First-principles data

compound; symmetry; case; functional; remark; result
amorphous-phase InGaZnO4; -; "O atom (bonded to 2 Ga and 1 Zn; 2.96 Å from the defect) at an O vacancy holding one H (charge +1; as H on metal; the missing O was bonded to 1 In, 2 Ga and 1 Zn; nearest metals Ga at 1.8 Å, Zn at 2.1 Å, In at 2.3 Å, Ga at 2.3 Å and Ga at 3.4 Å)"; r2SCAN; "such values missed their lab check; a learned potential made the glass"; "C_Q (e²qQ/h) of ¹⁷O 6.02 MHz; asymmetry parameter η of the electric field gradient tensor 0.69"
amorphous SiO2 with 4.1 OH/nm²; -; "reaction O-H* + HfCl4 → O-HfCl3* + HCl at a full inhibitor layer of butylphosphonic acid (bound by BuPO3H2 + OH* → PC4H10O3* + H2O; 3.4 per nm²), 1.45 nm² supercell, gas pressure 10 Pa"; transition-state theory on ωB97M-V//r²SCAN+rVV10; "not checked against measurements; an unconfirmed saddle; one patch of a glass that a learned potential made; the slab has a lower form; with estimated vibrations"; log10 of the forward rate constant from the adsorbed state (s⁻¹) at 250 °C -10.8
O(2×2)/Ru(0001) surface with hcp-site O at 1/4 ML coverage; -; N atom (bonded to 2 N, and to 2 Ru of the surface) of intact adsorbed benzotriazole, 0.99 nm⁻² coverage; PBEsol ΔSCF on r²SCAN+rVV10 geometries; its lab check passed, but had no case like this; N 1s binding energy (referenced to the Fermi level, calibrated to one measured line) 400.65 eV
clean (110) facet of W; -; "MoCl5 adsorbed on a full inhibitor layer of hexanethiol (bound by HexSH → C6H13S* + ½ H2; 6.1 per nm²), 1.48 nm² supercell, gas pressure 10 Pa"; transition-state theory on rev-vdW-DF2//r²SCAN+rVV10; "not checked against measurements; each molecule is taken to wait as the bound ion; the adsorbed precursor is ionized, so this holds only at about one per cell; with estimated vibrations"; base-10 logarithm of the equilibrium fractional coverage of the intact adsorbate at 400 °C, without reactions -5.6
monoclinic HfO2; P21/c; Sn on Hf's site, neutral, averaged over directions; HSE06 (partly with r²SCAN force constants) + T-matrix and Boltzmann transport; "the same calculation in r2SCAN missed its lab check; the host's anharmonic force constants fit less well than usual"; concentration of defects at which the phonon thermal conductivity at 300 K falls by 10% 1.7e+20 cm^-3
β-Si3N4(0001) surface with OH and NH densities of 6.0 and 6.0 nm⁻², respectively; -; full inhibitor layer of trimethoxy(propyl)silane (bound by Si(nPr)(OMe)3 + H* → SiC5H13O2* + CH4O), 2.0 molecules per nm² in a 1.50 nm² surface cell; r²SCAN+rVV10; "the slab has a lower form; this layer may not form"; "maximum pinhole diameter after loss of the most weakly bound molecule 5.3 angstrom; A_vdW/A_surface, with A_vdW the area covered by the molecules' van der Waals spheres 0.93; largest gap diameter 1.1 angstrom; mean h_top of the molecules, measured from the surface 4.2 angstrom"
polar orthorhombic (Pca21) Hf0.5Zr0.5O2 with Sr on 3.12% of the cation sites and compensating vacancies on 1.56% of the O sites; -; (111) film at +3% biaxial strain, one quasi-random Zr16Hf15SrO63 cell; r²SCAN+rVV10; not checked against measurements; theoretical bandgap (counting any defect levels) 4.06 eV
wurtzite Al0.67Sc0.33N with Ca on 12.5% of the cation sites and compensating vacancies on 4.17% of the N sites; -; stress-free, one quasi-random Al26Sc16Ca6N46 cell, lowest unconstrained path found for polarization reversal in 48 formula units; r²SCAN+rVV10; not checked against measurements; polarization reversal barrier 32.3 meV per formula unit
Si(100)-(2×1), with one H on each dimer atom; -; "Ru atom (in C7H10Ru; bonded to H and 5 C, and to 2 Si of the surface) of the adsorbed product of the step Si-H* + Ru(EtCp)(dmpd) → Si-Ru(EtCp)* + Hdmpd (dmpd = 2,4-dimethylpentadienyl), coverage 0.85 per nm²"; r²SCAN on r²SCAN+rVV10 geometries; "the product may have lower forms; less sure, as electrons probably drifted into a level that the hole pulls down"; "final-state Bader charge of Ru, including the core-hole charge -0.05 e; adsorbate's uptake of Bader electrons in response to core ionisation (overstates the charge transfer) 0.67"
zirconium(III) nitride; #225; interstitial silicon (Si_i) diffusion; RPBE on r²SCAN geometries; not checked against measurements; relative energy of the true interstitial configuration, referenced to the most stable configuration with the atom on a host site 1.74 eV
SiMe3(OMe) adsorbed on amorphous Al2O3 with 7.2 OH per nm²; -; coverage 0.90 per nm², intact; HSE06-D3//r²SCAN+rVV10; "not checked against measurements; one small patch, and a learned potential made the glass; the surface is metastable, as it has a lower form"; ΔE_ads (negative means binding) -1.17 eV
O vacancy filled by one H in amorphous In-Ga-Zn oxide, In:Ga:Zn atomic ratio 1:1:4; -; site mean; HSE06; "a learned potential made the glass; not checked against measurements; in r2SCAN it would probably ionise first at some sites"; "lowest single-hop barrier from metal-bound H to hydroxyl, charge state +1 1.37 eV; minimum one-step diffusion barrier for H hopping between metal neighbors in the +1 charge state 1.83 eV"